Simulation summary

r2SCAN meta-GGA predicts that Ag₅PS₄Cl₂ [Amm2] has a CBM effective mass of 0.26 m_e. DFT (PBEsol) predicts that ScNbO4 [P-4m2] (remark: doubtful) has a CBM effective mass of 0.59 m_e. PET-OMAD-S+D3(BJ) (machine-learned potential) gives Al₅P₂As₂Sb [I4̄m2] a lowest zone-center optical phonon frequency (negative if imaginary) of 57.88 cm⁻¹. DFT-LDA gives HfZrCN [R3m] (at the lattice parameters of HfTaCN) a density of states N(E) averaged over approximately E_F ± 0.2 eV of 0.222 states/eV per atom and an average electron speed at the Fermi level of 8.915 10⁵ m/s.